Simulation summary

r2SCAN predicts that tetragonal tin monoxide (remark: doubtful: it includes the strain energy of another functional's geometry) has an energy difference ΔE with respect to the Cmce phase of -146.0 meV atom⁻¹.
WC gives BiSn (space group No. 166) (remark: doubtful: it includes the strain energy of another functional's geometry) an energy difference ΔE with respect to the Cmce phase of 73.44 meV atom⁻¹.